Calculated properties

rhombohedral InGa2Al2N5 (space group R3m, #160) was studied in AM05, where its electron effective mass equals 0.19 electron masses. tetragonal BeAg2GeS4 (space group I-42m, #121) was studied in DFT (PBEsol), where its electron effective mass equals 0.18 electron masses. orthorhombic ordered Sc0.5In0.5N (space group Pmmn, #59) was studied in TASK (remark: doubtful), where its electron effective mass equals 0.70 electron masses. Within HISS, triclinic Zn3CdAl2P2N8 (space group P1, #1) is found to have an electron effective mass of 0.38 electron masses. monoclinic MgBiS2I (space group C2/m, #12) was studied in DFT-LDA, where its electron effective mass equals 0.30 electron masses. Within r2SCAN meta-GGA, cubic RaHfO3 (space group Pm-3m, #221) is found to have an electron effective mass of 0.51 electron masses. Within optB88-vdW, orthorhombic CsSc2F7 (space group Cmmm, #65) is found to have an electron effective mass of 2.55 electron masses. trigonal SrBiPO6 (space group P312, #149) was studied in r2SCAN+D3(BJ), where its electron effective mass equals 0.50 electron masses.